{"compound": "tetragonal (P42/nmc) Hf0.5Zr0.5O2 with Y on 6.25% of the cation sites and compensating vacancies on 1.56% of the O sites", "system": "clamped to the polar phase's (111) plane at -2% biaxial strain, in its own lowest orientation, one quasi-random Hf15Zr15Y2O63 cell", "method": "r2SCAN+rVV10", "remark": "the tetragonal cell is distorted, and is tetragonal only on average", "effective coordination number of O": 3.4, "average bond length of O [Å]": 2.147}
{"compound": "Hf₀.₅Zr₀.₅O₂ in the tetragonal P42/nmc structure with La replacing 12.5% of the cations, charge-balanced by vacancies on 3.12% of the O sites", "system": "Hf₁₄Zr₁₄La₄O₆₂ SQS supercell, one configuration, matched to the polar phase's (111) plane at -2% biaxial strain, own lowest-energy orientation", "method": "r2SCAN+rVV10", "remark": "the tetragonal cell is distorted, and is tetragonal only on average", "effective coordination number of O": 3.3, "average bond length of O [Å]": 2.154}
{"compound": "monoclinic (P21/c) Hf0.5Zr0.5O2 with Al on 3.12% of the cation sites and F on 1.56% of the anion sites", "system": "stress-free, one quasi-random Zr16Hf15AlO63F cell", "method": "r2SCAN+rVV10", "effective coordination number of O": 3.4, "average bond length of O [Å]": 2.124, "effective coordination number of F": 2.9, "average bond length of F [Å]": 2.247}
{"compound": "(Gd, Nb)-codoped t-HfO₂ (P42/nmc) with dopants on 6.25% and 6.25% of cation sites, respectively", "system": "no applied stress, one SQS realization with cell contents Hf₂₈Gd₂Nb₂O₆₄", "method": "r2SCAN+rVV10", "remark": "the tetragonal cell is distorted, and is tetragonal only on average", "effective coordination number of O": 3.2, "average bond length of O [Å]": 2.127}
{"compound": "Hf₀.₅Zr₀.₅O₂ in the tetragonal P42/nmc structure with Sr replacing 3.12% of the cations, charge-balanced by vacancies on 1.56% of the O sites", "system": "Zr₁₆Hf₁₅SrO₆₃ SQS supercell, one configuration, matched to the polar phase's (001) plane at -2% biaxial strain, own lowest-energy orientation", "method": "r2SCAN+rVV10", "effective coordination number of O": 3.3, "average bond length of O [Å]": 2.136}
{"compound": "P21/c monoclinic phase of Hf₀.₅Zr₀.₅O₂ with Sc dopants at 12.5% of cation sites and charge-neutralizing O vacancies at 3.12% of sites", "system": "Hf₁₄Zr₁₄Sc₄O₆₂ SQS supercell, one configuration, matched to the polar phase's (001) plane at -2% biaxial strain, own lowest-energy orientation", "method": "r2SCAN+rVV10", "effective coordination number of O": 3.4, "average bond length of O [Å]": 2.106}
{"compound": "monoclinic (P21/c) HfO₂ where Y and Sc occupy 3.12% and 3.12% of the cation sites and compensating vacancies occupy 1.56% of the O sites", "system": "no applied stress, one SQS realization with cell contents Hf₃₀YScO₆₃", "method": "r2SCAN+rVV10", "effective coordination number of O": 3.4, "average bond length of O [Å]": 2.127}
{"compound": "non-polar orthorhombic (Pbcn) Hf0.5Zr0.5O2 with Ga on 3.12% of the cation sites and F on 1.56% of the anion sites", "system": "stress-free, one quasi-random Zr16Hf15GaO63F cell", "method": "r2SCAN+rVV10", "effective coordination number of O": 2.9, "average bond length of O [Å]": 2.082, "effective coordination number of F": 2.9, "average bond length of F [Å]": 2.231}
{"compound": "polar orthorhombic (Pca21) Hf0.5Zr0.5O2 with Lu on 6.25% of the cation sites and compensating vacancies on 1.56% of the O sites", "system": "(111) film at 0% biaxial strain, one quasi-random Hf15Zr15Lu2O63 cell", "method": "r2SCAN+rVV10", "effective coordination number of O": 3.4, "average bond length of O [Å]": 2.139}
{"compound": "ZrO₂ with the monoclinic P21/c structure and dual cation substitution by Si (6.25%) and Ti (6.25%)", "system": "no applied stress, one SQS realization with cell contents Zr₂₈Si₂Ti₂O₆₄", "method": "r2SCAN+rVV10", "remark": "the monoclinic phase is strongly distorted", "effective coordination number of O": 3.0, "average bond length of O [Å]": 2.063}
{"compound": "Hf₀.₅Zr₀.₅O₂ in the tetragonal P42/nmc structure with Fe replacing 18.8% of the cations, charge-balanced by vacancies on 4.69% of the O sites", "system": "no applied stress, one SQS realization with cell contents Hf₁₃Zr₁₃Fe₆O₆₁", "method": "r2SCAN+rVV10", "remark": "the tetragonal cell is distorted, and is tetragonal only on average", "effective coordination number of O": 3.3, "average bond length of O [Å]": 2.104}
{"compound": "ZrO₂ with the monoclinic P21/c structure and dual cation substitution by Gd (3.12%) and Nb (3.12%)", "system": "no applied stress, one SQS realization with cell contents Zr₃₀GdNbO₆₄", "method": "r2SCAN+rVV10", "effective coordination number of O": 3.4, "average bond length of O [Å]": 2.142}